Calculated properties

DFT-PBEsol gives Pca2₁ Hf<sub>0.5</sub>Zr<sub>0.5</sub>O<sub>2</sub> with 6.25% Ce on the cation sites ((111) thin film under +1% epitaxial strain, equal biaxial, one Hf<sub>15</sub>Zr<sub>15</sub>Ce<sub>2</sub>O<sub>64</sub> SQS supercell, single-domain, Cartesian 1 along the longest lattice vector of the polar cell, 3 along +P with fluorite as the zero of polarization) (remark: not checked against measurements) an elastic constant C44 of 80 GPa, an elastic constant C55 of 75 GPa and an elastic constant C66 of 112 GPa.

DFT-PBEsol gives α-WSi<sub>2</sub> (r2SCAN-optimized geometry) a product ρλ of resistivity and mean free path (constant mean free path, along a) of 52.8 ×10⁻¹⁶ Ω m², a product ρλ of resistivity and mean free path (constant mean free path, along c) of 40.3 ×10⁻¹⁶ Ω m² and a product ρλ of resistivity and mean free path (constant mean free path, from the conductivity's mean over directions) of 47.9 ×10⁻¹⁶ Ω m².